DFT results

1. CaLa2O4 (space group Fd-3m, #227), N_{O} defect, substitution level 1/32: HSE calculated HOMO-LUMO gap 2.265 eV, net spin magnetic moment per cell 1 μB